At the r2SCAN level, a free-standing [110] nanowire (d = 1.94 nm) of cubic Ni-Al compound NiAl in Pm-3m, no. 221 (102 atoms per unit cell, composition Al51Ni51, T = 300 K, transport along the wire axis) (remark: not checked against measurements) shows a ballistic conductance (Fermi level shifted by -0.2 eV) of 22.3 G₀, a ballistic conductance (Fermi level shifted by -0.1 eV) of 22.9 G₀, a ballistic conductance (Fermi level shifted by +0.1 eV) of 21.5 G₀ and a ballistic conductance (Fermi level shifted by +0.2 eV) of 23.1 G₀. At the PBEsol + non-self-consistent spin-orbit coupling on rescaled r²SCAN geometries level, a free-standing [2-1-10] nanowire (d = 0.74 nm) of hexagonal Re in P6_3/mmc, no. 194 (8 atoms per unit cell, T = 300 K, transport along the wire axis) (remark: not checked against measurements; partly reconstructed from the ideal cut) shows a ballistic conductance of 6.44 G₀, a ballistic conductance per cross-sectional area of 1.18 ×10¹⁵ S/m², a ratio to the bulk's ballistic conductance per area of 1.21 and a ratio to the bulk's conductivity (at the same constant relaxation time) of 1.31. According to RPBE on rescaled PBEsol geometries, a free-standing [111] nanowire (d = 0.56 nm) of cubic Ni in Fm-3m, no. 225 (14 atoms per unit cell, T = 300 K, transport along the wire axis) (remark: not checked against measurements; a lower magnetic state may have been missed) has a ballistic conductance of 2.17 G₀, a ballistic conductance per cross-sectional area of 0.660 ×10¹⁵ S/m², a ratio to the bulk's ballistic conductance per area of 0.398, a ratio to the bulk's conductivity (at the same constant relaxation time) of 0.255 and a share of the ballistic conductance in the majority spin channel of 27 %. According to PBEsol on rescaled r²SCAN geometries, a free-standing [100] nanowire (d = 1.49 nm) of tetragonal Al-Hf compound Al3Hf in I4/mmm, no. 139 (D022, Al30Hf10 per repeat unit (40 atoms), T = 300 K, conduction along the nanowire axis) (remark: not checked against measurements; partly reconstructed from the ideal cut; functionals differ widely on its moments) has a ballistic conductance (Fermi level shifted by -0.2 eV) of 6.75 G₀, a ballistic conductance (Fermi level shifted by -0.1 eV) of 6.01 G₀, a ballistic conductance (Fermi level shifted by +0.1 eV) of 6.96 G₀ and a ballistic conductance (Fermi level shifted by +0.2 eV) of 7.36 G₀. According to r2SCAN, a free-standing [0001] nanowire (d = 1.22 nm) of trigonal Cu-Al compound Cu2Al3 in P-3m1, no. 164 (40 atoms per unit cell, composition Al24Cu16, T = 300 K, transport along the wire axis) (remark: not checked against measurements) has a ballistic conductance of 6.69 G₀, a ballistic conductance per cross-sectional area of 0.446 ×10¹⁵ S/m², a ratio to the bulk's ballistic conductance per area of 0.839 and a ratio to the bulk's conductivity (at the same constant relaxation time) of 0.335. According to RPBE on rescaled r²SCAN geometries, a free-standing [001] nanowire (d = 1.27 nm) of tetragonal Ti-Al compound TiAl in P4/mmm, no. 123 (four-atom-cell indices, 32 atoms/period as Al16Ti16, 300 K, current along the axis) (remark: not checked against measurements) has a ballistic conductance (Fermi level shifted by -0.2 eV) of 7.52 G₀, a ballistic conductance (Fermi level shifted by -0.1 eV) of 8.40 G₀, a ballistic conductance (Fermi level shifted by +0.1 eV) of 6.89 G₀ and a ballistic conductance (Fermi level shifted by +0.2 eV) of 7.40 G₀. According to RPBE on rescaled r²SCAN geometries, a free-standing 0.59 nm diameter [001] nanowire of ZrSi2 in Cmcm (6 atoms per repeat, as Zr2Si4, 300 K, current along the wire) (remark: not checked against measurements) has a ballistic conductance of 2.63 G₀, a ballistic conductance per cross-sectional area of 0.732 ×10¹⁵ S/m², a ratio to the bulk's ballistic conductance per area of 1.92, a ratio to the bulk's conductivity (at the same constant relaxation time) of 1.65 and a share of the ballistic conductance in the majority spin channel of 81 %. At the r2SCAN level, a free-standing 0.76 nm diameter [110] nanowire of PtAl2 in Fm-3m (11 atoms per repeat, as Al7Pt4, 300 K, current along the wire) (remark: not checked against measurements; magnetic here, unlike the bulk, perhaps spuriously; another spin state competes) shows a ballistic conductance (Fermi level shifted by -0.2 eV) of 1.90 G₀, a ballistic conductance (Fermi level shifted by -0.1 eV) of 1.93 G₀, a ballistic conductance (Fermi level shifted by +0.1 eV) of 4.07 G₀ and a ballistic conductance (Fermi level shifted by +0.2 eV) of 3.39 G₀.